First-principles data

orthorhombic MoSeTe [Pnma], two-dimensional crystal, thickness of 2 layers by r2SCAN+rVV10 → work function 4.7 eV
FeNiB, (010)-oriented film, ~8 Å slab cut parallel to {100} of the tetragonal parent structure, with Pd occupying the outermost Fe sites by PBE → work function 4.4 eV
cubic MnCo(110) surface [Pm-3m], 9.9 Å thick film by r²SCAN → work function 4.5 eV
L10 NiFe(101) surface, 10.1 Å thick film by PBEsol → work function 5.0 eV